Calculated properties

EAM (force field) run on Co4Cu3 (I4/mmm) finished: bulk modulus = 143 GPa
PET-OMat-S (machine-learned potential) run on In4B2N4AsP (#8) finished: bulk modulus = 114 GPa
MACE-MPA-0 (machine-learned potential) run on NaScTe2 (#166) finished: bulk modulus = 30 GPa
r²SCAN run on Sc2CdGa2 (#127) finished: bulk modulus = 81 GPa
PET-OMAD-S (machine-learned potential) run on La2YScGa4 (#123) finished: bulk modulus = 64 GPa
GGA-PBEsol run on double perovskite LiLa2NbO6 finished: bulk modulus = 103 GPa
GGA-PBEsol run on Ba3SnO5 (#215), fixed Ba3GeO5 cell finished: bulk modulus = 97 GPa
EAM (force field) run on WPt4 (I4/m) finished: bulk modulus = 222 GPa
PET-OMat-S (machine-learned potential) run on InGaSe2 (#123) finished: bulk modulus = 53 GPa
HISS run on orthorhombic palladium monosilicide finished: bulk modulus = 174 GPa
GFN1-xTB (tight binding) run on palladium (#225) finished: bulk modulus = 149 GPa; vs expt.: bulk modulus 190.9 GPa (fcc)
LDA run on NaCdF3 (R3c), on the lattice of NaHgF3 (remark: doubtful: it relaxed to a cell whose proportions differ from the given one's by over 8%) finished: bulk modulus = 60 GPa
MACE-MPA-0 (machine-learned potential) run on Co3Ru2Cu2 (#12) finished: bulk modulus = 189 GPa
GGA-PBEsol run on LaNiGa5 (P4/mmm) finished: bulk modulus = 85 GPa
GGA-PBEsol run on MnPtNi2 (#123) finished: bulk modulus = 215 GPa
PET-OMat-S (machine-learned potential) run on Ti4AlGa (Cmmm) finished: bulk modulus = 116 GPa
PET-OMat-S (machine-learned potential) run on CsNaTlBi (#160) finished: bulk modulus = 11 GPa
MACE-MPA-0 (machine-learned potential) run on LuCrRh6 (#123) finished: bulk modulus = 202 GPa
MACE-MPA-0+D3(BJ) (machine-learned potential) run on NaSrSbCl6 (#149) finished: bulk modulus = 19 GPa
SevenNet-l3i5 (machine-learned potential) run on ScAl2GaN4 (#65) finished: bulk modulus = 225 GPa
WC run on Ba4AsTe3 (#221) finished: bulk modulus = 33 GPa
r²SCAN run on RuBi2 (#12) finished: bulk modulus = 40 GPa
MACE-MPA-0 (machine-learned potential) run on Co2PdSe4 (#2), P-1-type ordering finished: bulk modulus = 70 GPa
PET-OMAD-S (machine-learned potential) run on SnSi7 (P-4m2) finished: bulk modulus = 79 GPa